## SiO2 film on (11-20)-oriented 4H-SiC, Si atom (bonded to 4 C at 1.86 to 1.97 Å; 3.0 Å from the defect's centre; 3.8 Å into the 4H-SiC from the interface) at a Si vacancy (charge +2; 2.2 Å into the 4H-SiC from the interface) in a stack
HSE06 ΔSCF results
remark: atoms' shifts narrowly missed their lab check; one small model of the interface; includes a wider rearrangement of the stack; atoms move off their sites; the frozen core made Si's shifts 12% too large in test molecules
ΔBE (Si 2p, same atom, with defect minus without): 1.04 eV

## HfO2-on-SiO2 dielectric stack on the (001) surface of silicon, Si atom (bonded to 3 Si at 2.31 to 2.33 Å and 1 Sb at 2.54 Å; bonded to the added Sb; 2.1 Å into the Si from the Si/SiO2 interface at the channel's upper face) at a Si dangling bond (backed by two Si and one O) with Sb in place of the Si (charge 0; 0.3 Å into the Si from the Si/SiO2 interface at the channel's upper face) in a stack
r2SCAN ΔSCF on HSE06 geometries results
remark: atoms' shifts narrowly missed their lab check; one small model of the interface; the frozen core made Si's shifts 12% too large in test molecules
ΔBE (Si 2p, same atom, with defect minus without): 0.08 eV

## SiO2 on (001)-oriented Si0.75Ge0.25 strained to match the silicon lattice, Si atom (bonded to 3 O at 1.62 to 1.64 Å and 1 Si at 2.46 Å; 1.4 Å from the defect's centre; 3.1 Å into the amorphous SiO2 from the interface) at an O vacancy (charge 0; 1.8 Å into the amorphous SiO2 from the interface) in a stack
PBEsol ΔSCF on HSE06 geometries results
remark: atoms' shifts narrowly missed their lab check; one small model of the interface; the alloy is an ordered stand-in; the frozen core made Si's shifts 12% too large in test molecules; includes this model's interface dipole
Si 2p CLS vs. the mean BE in the defect-free Si0.75Ge0.25 interior: 2.63 eV
Si 2p ΔBE (initial-state part, ref. mean BE inside Si0.75Ge0.25 without the defect): 1.30 eV
final-state contribution to the Si 2p binding-energy shift relative to the mean line inside defect-free Si0.75Ge0.25: 1.33 eV